DFT results

According to PET-OMat-S (machine-learned potential), trigonal Rh4NiCu5 (P3m1, no. 156) has a heat of formation of 0.1 eV/atom. According to SevenNet-0 (machine-learned potential), tetragonal MnNi6In (P4/mmm, no. 123) has a heat of formation of -0.1 eV/atom. At the mBEEF level, rhombohedral Y4Zn3Ga (R-3m, no. 166) (remark: doubtful: it includes the strain energy of another functional's geometry) shows a heat of formation of -0.5 eV/atom. At the r²SCAN level, monoclinic Mg8Pt4Pd2ZnIn (P2/m, no. 10) shows a heat of formation of -0.7 eV/atom. At the r²SCAN level, monoclinic Cu4CdAl (C2/m, no. 12) shows a heat of formation of -0.1 eV/atom. At the RPA@PBEsol level, hexagonal MnRuGe (P6_3/mmc, no. 194) (remark: doubtful: it includes the strain energy of another functional's geometry) shows a heat of formation of -0.2 eV/atom. At the SCAN+rVV10 level, rhombohedral TaTiC (R3m, no. 160) (remark: doubtful: it includes the strain energy of another functional's geometry) shows a heat of formation of -0.6 eV/atom. At the PET-OMAD-S (machine-learned potential) level, trigonal V3WTi2C6 (P-3m1, no. 164) shows a heat of formation of -0.6 eV/atom. At the PET-MAD-S 1.6 (machine-learned potential) level, monoclinic Ag4Ga4SeSTe6 (Pm, no. 6) shows a heat of formation of -0.2 eV/atom. According to PET-OMat-S (machine-learned potential), tetragonal V2Ni (I4/mmm, no. 139) has a heat of formation of 0.0 eV/atom. According to r²SCAN, rhombohedral Tl3WO3F3 (R3, no. 146) (remark: doubtful: it relaxed to a cell whose proportions differ from the given one's by over 8%) has a heat of formation of -2.1 eV/atom. According to TM, W2NbAl5 (I4/mmm) has a heat of formation of -0.1 eV/atom. According to RPA@r²SCAN, hexagonal NbAuGa (P-6m2, no. 187) (remark: doubtful: it includes the strain energy of another functional's geometry) has a heat of formation of -0.2 eV/atom. At the HSE06 level, Sc2Si3Ge (Pm) (remark: doubtful: it includes the strain energy of another functional's geometry) shows a heat of formation of -0.5 eV/atom. According to PBEsol, RbLiPbF6 (P312) has a heat of formation of -2.4 eV/atom. At the PET-OMat-S (machine-learned potential) level, hexagonal YCu2Al3 (P6/mmm, no. 191) shows a heat of formation of -0.4 eV/atom.